Simulation summary

heavily tellurium-doped AlN (P63mc, 6.25% of the nitrogen replaced, 3.0×10²¹ dopant atoms/cm³) (neutral dopants on a regular lattice, r2SCAN cell of the dopant-free crystal, SOC off) was studied in TASK on r2SCAN geometries (remark: not checked against measurements; the structure may be peculiar to so small a cell), where its calculated average energy of the next-to-lowest majority-spin dopant-induced band in the gap, from the valence band edge equals 0.82 eV, its calculated onset of the second-lowest majority-spin impurity band in the band gap above the VBM equals 0.14 eV, its calculated E$_{max}$ of the second-lowest majority-spin gap-state band above the VB edge equals 1.38 eV, its filling of the second-lowest spin-majority impurity band within the gap equals 100 %, its Te projection of the second majority-spin impurity band up from the bottom of the gap equals 47 % and its weight of the second-lowest majority-spin in-gap impurity band on the atoms neighboring Te equals 11 %.
3C-SiC (F-43m) with Mn on 3.12% of the Si sites (1.5×10²¹ cm⁻³) (periodic array of neutral dopants, at the undoped r2SCAN lattice, no spin-orbit coupling) was studied in HSE06 on r2SCAN geometries (remark: not checked against measurements), where its calculated average energy of the next-to-lowest majority-spin dopant-induced band in the gap, from the valence band edge equals 1.86 eV, its calculated onset of the second-lowest majority-spin impurity band in the band gap above the VBM equals 1.71 eV, its calculated E$_{max}$ of the second-lowest majority-spin gap-state band above the VB edge equals 1.86 eV, its filling of the second-lowest spin-majority impurity band within the gap equals 0.0 %, its Mn projection of the second majority-spin impurity band up from the bottom of the gap equals 38 % and its weight of the second-lowest majority-spin in-gap impurity band on the atoms neighboring Mn equals 30 %.
AlSb (F-43m) at a substitutional O doping level of 5.4×10²⁰ cm⁻³ (Sb-site dopant fraction x = 3.12%) (supercell with periodic neutral dopants, lattice constants from r2SCAN+rVV10 for the undoped host, 3m site, no spin-orbit) was studied in TASK on r2SCAN geometries (remark: not checked against measurements), where its calculated average energy of the next-to-lowest majority-spin dopant-induced band in the gap, from the valence band edge equals 1.93 eV, its calculated onset of the second-lowest majority-spin impurity band in the band gap above the VBM equals 1.72 eV, its calculated E$_{max}$ of the second-lowest majority-spin gap-state band above the VB edge equals 2.09 eV, its filling of the second-lowest spin-majority impurity band within the gap equals 0.0 %, its O projection of the second majority-spin impurity band up from the bottom of the gap equals 5 % and its weight of the second-lowest majority-spin in-gap impurity band on the atoms neighboring O equals 27 %.
Within HSE06 on r2SCAN geometries, MgZnO2 (Pmc21) with Sb on 12.5% of the Zn sites (2.6×10²¹ cm⁻³) (ordered alloy, periodic array of neutral dopants, at the undoped r2SCAN lattice, site symmetry m, no spin-orbit coupling) (remark: not checked against measurements; the host is distorted throughout the cell; another form is close in energy, and other methods may prefer it) is found to have a calculated average energy of the next-to-lowest majority-spin dopant-induced band in the gap, from the valence band edge of 3.56 eV, a calculated onset of the second-lowest majority-spin impurity band in the band gap above the VBM of 3.35 eV, a calculated E$_{max}$ of the second-lowest majority-spin gap-state band above the VB edge of 3.72 eV, a filling of the second-lowest spin-majority impurity band within the gap of 100 %, a Sb projection of the second majority-spin impurity band up from the bottom of the gap of 53 % and a weight of the second-lowest majority-spin in-gap impurity band on the atoms neighboring Sb of 29 %.